{"compound": "tetragonal CaEuLa2Mg2", "space_group": "I4/mmm", "method": "r2SCAN", "net spin moment [μB/atom]": 1.3}
{"compound": "monoclinic Cs4IrO4", "space_group": "C2/m", "method": "r2SCANh", "net spin moment [μB/atom]": 0.3}
{"compound": "tetragonal Ge2LaMnPd", "space_group": "I-4m2", "system": "+1% (110) biaxial strain", "method": "PBEsol", "net spin moment [μB/atom]": 0.7}
{"compound": "orthorhombic CsNiO2Rb", "space_group": "Cmcm", "method": "PBEsol+U", "net spin moment [μB/atom]": 0.4}